First-principles data

SrY2ZnO5 [Pnma] was studied in r2SCAN, where its ΔE_f equals -3.15 eV per atom.

Within r2SCAN+rVV10, RhVS3 [P3] is found to have a ΔE_f of -0.91 eV per atom.